Simulation summary

compound  symmetry  case  method  remark  result  measured
Na2AgPO4  I-42m  (100) surface, 7.2 Å film  DFT-PBEsol  -  electron affinity 3.5 eV  -
Zr2VCo3  P63/mmc  (10-10) surface, 13.0 Å film  AM05  doubtful: it includes the strain energy of another functional's geometry  surface energy 2.7 J/m2  -
Nb2Pd9Sb  No. 123  V_Pd[0] defect (site 2 of 4), 24-atom cell, chemical potentials of the pure elements  MS-PBEl  doubtful: it includes the strain energy of another functional's geometry  formation energy 2.4 eV  -
SC16 gallium arsenide  -  (001) facet, 6.9 Å thick film  DFT-PBEsol  -  electron affinity 4.0 eV  GaAs (F-43m): electron affinity = 4.07 eV (p-type)
Be2CdSe3  No. 43  (010) facet, 5.8 Å thick film  HSEsol  -  ionization energy 6.2 eV  -
PdAu4Al  No. 38  (010) facet, 6.0 Å thick film  DFT-r2SCAN  doubtful  work function 4.8 eV  -
LaYZnAl  No. 216  Al_Y[0] defect, 32-atom cell, chemical potentials of the pure elements  PET-MAD-S 1.6 (machine-learned potential)  -  formation energy 0.8 eV  -
Ti3Ir2In3  No. 189  (10-10) facet, 12.6 Å thick film  r²SCAN+SOC  -  density of states within about 0.2 eV of the Fermi level 0.535 states/eV per atom  -
Sc2Ta3C4  No. 12  V_Ta[0] defect (5-fold site), supercell of 27 atoms  r²SCAN+SOC  -  density of states within about 0.4 eV of the Fermi level 0.294 states/eV per atom  -
V3Co  No. 223  Au_Co defect, sublattice concentration 1/8  AM05  doubtful: it includes the strain energy of another functional's geometry  substitution energy 0.7 eV  -
TiCu6GeSe8  No. 119  P_Se defect (next to 3 Cu and 1 Ti), sublattice concentration 1/16  DFT-PBEsol  -  density of states within about 0.4 eV of the Fermi level 0.545 states/eV per atom  -
BaSr2Lu4O9  No. 155  -  BEEF-vdW  -  mean electron effective mass 0.46 m_e  -
ordered Sc5Hf0.5Zr0.5Ag4  No. 139  -  PET-MAD-S 1.6 (machine-learned potential)  -  volume 21 Å³/atom  -
TiWRh3Co3  No. 115  W_Rh[0] defect (next to 4 Co, 4 Rh and 4 Ti), supercell of 32 atoms  WC  -  density of states within about 0.4 eV of the Fermi level 0.901 states/eV per atom  -
CoFe3PtNi3  No. 8  -  DFT-HSE06  -  net magnetic moment 1.7 μB/atom  -
Nb3N2  R-3c  neutral Nb vacancy, 40-atom cell, Nb-rich  optB88-vdW  doubtful: it includes the strain energy of another functional's geometry  formation energy 2.0 eV  -